First-principles data

SnSi4Ge5 (Cm) (-1.5% uniaxial strain along [010]) was studied in DFT-PBEsol, where its lattice parameter a equals 13.24 Å, its lattice parameter b equals 3.936 Å, its length of lattice vector c equals 9.798 Å, its calculated density equals 4.426 g/cm³, its mean nearest-neighbour distance equals 2.411 Å and its d_min(Sn–first shell) equals 2.571 Å.
RbAgGeF6 (P3m1, no. 156) (uniaxially strained by -0.8% along [0001]) was studied in DFT (LDA) (remark: doubtful: it relaxed to a cell whose proportions differ from the given one's by over 8%), where its strain energy equals 0.066 meV per atom and its σ (uniaxial, tension positive) equals -0.223 GPa.
Li7MnAs4 (P-42m) was studied in DFT-PBE, where its net magnetic moment μ equals 0.17 μB/atom.
Within DFT-PBE, LaScMn2O6 (P-3m1, no. 164) is found to have a net magnetic moment μ of 0.80 μB/atom.
Within PET-MAD-S 1.6 (machine-learned potential), Ta2NbWO8 (Imm2, no. 44) (under biaxial strain of +1.6% in the (001) plane) is found to have a strain energy of 7.544 meV per atom and a mean in-plane stress σ∥ (positive = tensile) of 6.567 GPa.
Within MACE-MPA-0 (machine-learned potential), In4P3As (Amm2, no. 38) (uniaxially strained by +2% along [001]) is found to have a strain energy of 1.537 meV per atom and a σ (uniaxial, tension positive) of 0.923 GPa.
Within MACE-MPA-0 (machine-learned potential), BaPbSn2O6 (Pm, no. 6) is found to have a formation energy from the elements of -1.92 eV per atom.
Within DFT-r2SCAN, CuAsSe2 (I-42d, no. 122) (remark: doubtful: it includes the strain energy of another functional's geometry) is found to have an energy per atom referenced to the R3m structure of 44.71 meV per atom.